Task: estimate the r2SCAN+rVV10 result for a 5-layer stack of WSe2 in AbA CaC BcB AbA BaB stacking (stacking listed bottom to top, anions in uppercase).
Answer: a (fixed at the monolayer value) 3.303 Å

Task: estimate the DFT (LDA) result for a 5-layer stack of WS2 in AbA CaC AbA BaB AcA stacking (stacking listed bottom to top, anions in uppercase) (remark: not checked against measurements).
Answer: a (fixed at the monolayer value) 3.131 Å, electrostatic potential step Δφ across the slab (vacuum above minus below) -78.5 mV and P_2D (out of plane, positive upward) -0.695 pC/m

Task: estimate the DFT (LDA) result for a 0°-aligned BN bilayer undergoing interlayer slip from Ab-Bc to Ab-Ca stacking (under -2% biaxial strain, stacking listed bottom to top, anions in uppercase) (remark: not checked against measurements).
Answer: strained lattice constant a (fixed at the isolated layer's value at this strain) 2.440 Å, Δ(V_vac,top − V_vac,bottom) -271.2 mV, magnitude of ΔP_2D/2 on switching (out-of-plane dipole per unit area) 1.201 pC/m, sliding energy barrier 4.22 meV per unit cell, sliding energy barrier per unit area 0.818 meV/Å² and theoretical shear strength for interlayer slip 289 MPa

Q: What does r2SCAN+rVV10 give for AbA-BcB-AbA-BcB-stacked 4-layer MoS2 (stacking listed bottom to top, anions in uppercase)?
A: The a (fixed at the monolayer value) is 3.171 Å, the electrostatic potential step Δφ across the slab (vacuum above minus below) is -54.4 mV and the P_2D (out of plane, positive upward) is -0.482 pC/m.